Computed values

According to rev-vdW-DF2 on r2SCAN+rVV10 geometries, single Re atom on freestanding monolayer h-BN with a tetravacancy (one B and its three nearest neighbours missing) (remark: the same calculation in r2SCAN+rVV10 missed its lab check) has an energy at the most stable site relative to an adatom on the pristine sheet of -3.33 eV.

According to RPBE on r2SCAN+rVV10 geometries, one Re atom on substrate-free graphene with a hexagonal six-atom vacancy whose 6 undercoordinated edge atoms are exchanged for N (remark: the same calculation in r2SCAN+rVV10 missed its lab check) has an energy at the most stable site relative to an adatom on the pristine sheet of -4.19 eV.